Q: What does r2SCAN give for As4 Co4 Zr3 (No. 6)?
A: The intraband plasma frequency is 1.01 eV, the r.m.s. Fermi speed is 1.32 ×10⁵ m/s, the product of electrical resistivity ρ and carrier mean free path λ is 72.4 ×10⁻¹⁶ Ω m², the ωp,min is 0.48 eV, the maximum plasma frequency is 1.37 eV and the product of bulk resistivity and mean free path (ρ0λ) along the optimal axis is 45.7 ×10⁻¹⁶ Ω m².

Task: estimate the r2SCAN result for Zr8CuAl2 (P4/mmm).
Answer: ΔEf -0.17 eV per atom

Q: What does r²SCAN+rVV10 give for C14H12Cl2Cu2N6 (No. 15)?
A: The 3d-projected electron count per Cu site in the occupied bands is 9.7, the mean energy of the filled copper 3d states measured from the valence band edge is -0.84 eV, the 2p-projected electron count per C site in the occupied bands is 2.6, the mean energy of the filled carbon 2p states measured from the valence band edge is -6.17 eV, the 2p-projected electron count per N site in the occupied bands is 2.7 and the mean energy of the filled nitrogen 2p states measured from the valence band edge is -6.20 eV.

Q: What does r²SCAN+SOC give for C20H22AuF6N2O6Sb (No. 2)?
A: The spin-orbit-induced spin splitting in the valence band is 0.00 meV, the valence-band spin-splitting strength αv is 0.00 eV Å, the CB spin splitting is 0.00 meV and the spin-splitting strength α in the conduction band is 0.00 eV Å.

Q: What does r2SCAN give for Al1 Ni2 Y1 (No. 194)?
A: The aluminum electric field gradient (Vzz) is 3.94 ×10²¹ V/m², the Al quadrupolar asymmetry parameter ηQ is 0.00, the unsigned quadrupole coupling constant (QCC) of Al is 14.0 MHz and the highest pure quadrupole resonance frequency of aluminum is 4.19 MHz.

Task: estimate the r2SCAN result for Mo1 Tc3 Ti2 (No. 123).
Answer: wavelength of the dip in reflectivity 490 nm and reflectance at the local minimum of the reflection spectrum 56 %

Task: estimate the r2SCAN result for B4 Y1 (No. 127).
Answer: Y-4d N(EF) per eV per Y atom 0.24 and B-2p N(EF) per eV per B atom 0.058

Task: estimate the r2SCAN result for Bi6TiV2O16 (C2).
Answer: avg. Bader charge (Bi) 1.99 e, avg. Bader charge (Ti) 2.37 e, avg. Bader charge (V) 2.24 e and avg. Bader charge (O) -1.17 e

Q: What does r²SCAN+SOC give for Cs2NaInH6 (Fm-3m)?
A: The r2SCAN band gap with spin-orbit coupling is 1.77 eV.

Task: estimate the r2SCAN result for Ca5Pt2Ga (I4/mcm).
Answer: gallium electric field gradient (Vzz) 1.13 ×10²¹ V/m², Ga quadrupolar asymmetry parameter ηQ 0.00, unsigned quadrupole coupling constant (QCC) of Ga 4.68 MHz and highest pure quadrupole resonance frequency of gallium 2.34 MHz

Q: What does r²SCAN+U give for Ag2 F5 Fe1 (No. 71)?
A: The average Bader volume per Ag atom is 18.7 Å³, the average Bader volume per Fe atom is 7.1 Å³ and the average Bader volume per F atom is 13.1 Å³.

Task: estimate the r2SCAN result for Al1 Rh2 Ti6 (No. 12).
Answer: intraband plasma frequency 3.19 eV, r.m.s. Fermi speed 2.53 ×10⁵ m/s, product of electrical resistivity ρ and carrier mean free path λ 13.1 ×10⁻¹⁶ Ω m², ωp,min 2.35 eV, maximum plasma frequency 4.12 eV and product of bulk resistivity and mean free path (ρ0λ) along the optimal axis 7.93 ×10⁻¹⁶ Ω m²